- Sr6Pb2TeBr14 [Cm]: HSE06+D3 calculated band-gap energy 3.09 eV
- LaAuGe [P6₃mc]: r²SCAN+rVV10 ΔHf -0.97 eV per atom
- BaCdSbP [I4/mmm]: r²SCAN+rVV10 atomic volume 28.1 Å3/atom
- KI [Fm3̄m]: r²SCAN+rVV10 mass per unit volume 3.21 g/cm³, energy relative to the most stable decomposition products -277 meV atom⁻¹, cohesive energy Ec 2.88 eV per atom; vs observed: density = 3.13 g/cm³ (cubic, specific gravity), cohesive energy = 125.1 kcal/mol
- SrIrSi [P4/nmm]: r²SCAN+rVV10 net spin moment 0.00 μB/atom
- Ca₂Pd [Pnma]: r²SCAN, for the best-conducting or the mean polarisation energy ħω_pl of the lowest plasma resonance (highest-conductivity or mean polarisation) 9.16 eV
- Sr₂N [P3̄m1]: r²SCAN, for its lowest face γs 0.40 J m-2, workfunction ϕ 3.33 eV
- V₂O₃(SO₄)₂ [P2₁/c]: r²SCAN high-frequency relative permittivity 3.35, lowest optical phonon frequency 62 cm-1, maximum phonon frequency ω_max at Γ (with NAC) 1256 cm-1, dielectric factor 1/ε∞ − 1/ε0 in the Fröhlich coupling 0.198
- CrF₆ [R3̄]: HSE calculated band-gap energy 3.39 eV
- LuGeF₇ [P6₃/m]: r²SCAN net spin moment 0.00 μB/atom
- Pb2Ta2O7 [Cmc21]: HSE net spin moment 0.00 μB/atom
- CsBiBr₂F₂ [P4/mmm]: r²SCAN mass per unit volume 4.55 g/cm³, energy relative to the most stable decomposition products 60 meV atom⁻¹